## ordered Ta0.5Nb0.5Zn3 (space group Pmm2, No. 25)
rMS-RPBEl results
remark: doubtful: it includes the strain energy of another functional's geometry
TaZn3–NbZn3 mixing energy (P-6m2 endmembers as reference): 0.740 meV atom⁻¹